When YCoGa3Ge [I4mm] is calculated with DFT (r2SCAN), the resistivity–mean free path product along the worst axis is 84.0 ×10⁻¹⁶ Ω m².